[r2SCAN] B1 neptunium monotelluride(110) surface, 8.6-Å-thick slab (remark: doubtful: it includes the strain energy of another functional's geometry): surface energy = 0.4 J/m2
[mBEEF] Zr6NO [R-3, #148]: density of states within about 0.4 eV of the Fermi level = 0.647 states/eV per atom
[r2SCAN] La4PdRh3 [Cm]: density = 8.373 g/cm³, mean distance to the nearest neighbour = 2.929 Å, lattice constant a = 7.995 Å, lattice constant b = 8.508 Å, lattice constant c = 6.026 Å, β of the conventional cell = 110.0 °
[HSE12s] RhCo3Ag2 [P1, #1]: net magnetic moment = 1.3 μB/atom
[PBEsol] ordered Ga0.2Al0.8N(100) surface [I-4, #82], 7.0-Å-thick slab: ionization energy = 5.7 eV
[HSE06] ordered Cd0.5Hg0.5S0.75Te0.25 [Pm, #6]: calculated widest gap near the Fermi level = 0.421 eV, calculated gap between filled and empty levels = 0.421 eV
[MACE-MPA-0 (machine-learned potential)] RhNiCuZn [F-43m], (110) surface, 6.1 Å film: surface energy = 1.5 J/m2
[r2SCAN] FeCo2InN [P2/m, #10], chromium-on-cobalt substitution (CrCo), 1 in every 12 substituted: substitution energy = -0.1 eV
[PBEsol] V2FeIr9 [P4/mmm, #123] (remark: not the ground state): lattice constant a = 3.789 Å, lattice constant c = 11.37 Å
[r2SCAN+D3(BJ)] ordered Cs0.5Rb1.5NaAs [P3m1, #156] (remark: doubtful: it includes the strain energy of another functional's geometry): formation energy = -0.5 eV/atom
[HSE06] YGaI4 [C2/m, #12], 2D slab, 3L: calculated smallest direct gap = 1.941 eV, hole mass (harmonic mean over directions) = 0.488 m_e
[r2SCAN] BaAuO2 [P63/mmc, #194], nitrogen-on-oxygen substitution (NO), 1 in every 16 substituted: lattice constant a = 4.231 Å, lattice constant c = 12.04 Å, mean distance from the doped site to its nearest neighbour = 1.812 Å, change in volume per atom = 0.300 %
[HSE06+D3] CdAt2 [R-3m, #166], 2D slab, 4L: mean electron effective mass = 0.16 m_e
[HSE12s] CsAgCdTe2 [I-4m2], Bi substituting for Te, 10% Bi: calculated widest gap near the Fermi level = 0.914 eV, calculated gap between filled and empty levels = 0.605 eV, net spin moment of the cell = 1 μB, largest spin moment on one atom = 0.298 μB
[rev-vdW-DF2] V7Ni [Im-3m, #229]: density of states within about 0.4 eV of the Fermi level = 1.384 states/eV per atom
[LDA] Fe9Co2Pt [P4/mmm, #123], neutral iron vacancy (VFe) (next to 4 Co and 10 Fe), 24-atom host supercell, chemical potentials taken from the elemental phases (remark: doubtful: it includes the strain energy of another functional's geometry): formation energy = 2.6 eV